Calculated properties

* HfNi3Au2 (space group R3m): r2SCAN magnetic moment per atom 0.0 μB/atom
* CuSiO2F2 (space group Cmcm): r2SCAN magnetic moment per atom 0.0 μB/atom
* LiBi3O4I2 (space group Amm2): r2SCAN+D4 magnetic moment per atom 0.0 μB/atom
* MnNbO4 (space group Pc): r2SCAN+U magnetic moment per atom 0.0 μB/atom
* BiPtTe5Br3 (space group Cc): r2SCAN+D4 magnetic moment per atom 0.0 μB/atom
* Tl2CuMnFeS4 (space group P4222): r2SCAN+rVV10 magnetic moment per atom 0.0 μB/atom
* FeCrF6 (space group P42nm): r2SCAN+rVV10 magnetic moment per atom 0.2 μB/atom
* AlAsO4 (space group I-4): r2SCAN0 magnetic moment per atom 0.0 μB/atom